Within PBEsol ΔSCF on r2SCAN+rVV10 geometries, a surface Ti atom (bonded to 5 N, and to Cl of the adsorbate; 0.1 Å below the adsorbate-free surface's top heavy atom; one of 2 alike) beside intact adsorbed SiH2Cl2 on TiN(100) (clean surface) (coverage 0.86 per nm²) (remark: its lab check passed, but had no case like this; at best metastable, as a reacted form is lower) is found to have a core-level Ti 2p3/2 binding-energy shift (relative to the substrate's own line) of -0.02 eV.